DFT results

We ran SevenNet-l3i5+D3(BJ) (machine-learned potential) on S3Cl2 [P21/c] (remark: without LO-TO splitting) and found that its ω_max(Γ) is 620 cm-1.
We ran r2SCAN meta-GGA on the lanthanum lead bromide La₅Pb₃Br [P6₃/mcm] (in the unit cell of La₅Pb₃Cl) and found that its lowest zone-center optical phonon frequency (negative if imaginary) is 34.40 cm-1.
We ran GGA-PBEsol on the Co-Ag-Cu compound CoAgCu₂ [P4/mmm] (at 2.5 GPa) and found that its DOS within ~0.2 eV of EF is 0.818 states/eV per atom, its spin polarization near EF is -67.71 % and its maximum site-projected spin moment is 1.615 μB.
We ran DFT-LDA on Cs₂Pt₃S₂Se₂ [Fmm2] (+3% uniaxial strain parallel to [100]) and found that its orientationally averaged effective hole mass (harmonic average) is 1.107 m₀.